A surface Hf atom (bonded to 6 O; 0.8 Å below the adsorbate-free surface's top heavy atom) beside intact adsorbed iPrOH on clean m-HfO2(001) (θ = 0.95 nm⁻²) was studied in HSE06 ΔSCF on r²SCAN+rVV10 geometries (remark: its lab check passed, but had no case like this; the surface is metastable, as it has a lower form; its calibration, in a metal, may not carry over; at best metastable, as a reacted form is lower; a bond of the surface opens; less sure for a transition metal in a compound), where its Hf 4f7/2 core-level binding energy (CLBE, from the surface's pre-adsorption vacuum level, aligned to one measured peak) equals 21.91 eV. Within PBEsol ΔSCF on r²SCAN+rVV10 geometries, a Hf atom (bonded to 3 N and 5 C, and to Ge of the surface) of intact adsorbed HfCp(NMe2)3 on bare Si0.5Ge0.5(100), with buckled dimers (p(2×2)) (coverage 0.82 per nm²) (remark: its lab check passed, but had no case like this; one random arrangement of the alloy; partly dissociated, with a bond stretched by over 18%; its calibration, in a metal, may not carry over; at best metastable, as a reacted form is lower; less sure for a transition metal in a compound) is found to have a Hf 4f7/2 core-level binding energy (CLBE, from the surface's pre-adsorption vacuum level, aligned to one measured peak) of 20.47 eV. A Hf atom (in a molecule with no bond to the surface; bonded to O and 11 C) of intact adsorbed Hf(MeCp)2Me(OMe) on hydroxylated α-Al2O3(0001), with 15.3 bridging OH per nm² (coverage 0.73 per nm²) was studied in PBEsol ΔSCF on r²SCAN+rVV10 geometries (remark: its lab check passed, but had no case like this; its calibration, in a metal, may not carry over; less sure for a transition metal in a compound), where its Hf 4f7/2 core-level binding energy (CLBE, from the surface's pre-adsorption vacuum level, aligned to one measured peak) equals 19.97 eV.